Simulation summary

r2SCAN predicts that the (102) Al1 Ca1 Pt1 surface (Pnma) has a surface energy per unit area of 1.06 J m⁻².
evGW0 from r2SCAN predicts that MgInGaTe4 (I-4) has a lowest direct quasiparticle bandgap at the evGW₀ level of 2.59 eV.